reaction AlH(Cp)* → Al(Cp)* + H* on Al-terminated D023-ZrAl3(110) by rev-vdW-DF2 => aluminum-hydrogen distance in the activated complex (bond being broken) 2.50 Å, magnitude of the TS imaginary frequency with the slab atoms held fixed 108 cm^-1, net QTAIM charge on the adsorbate in the transition state -0.67 e, ΔZPE‡ (forward) -0.02 eV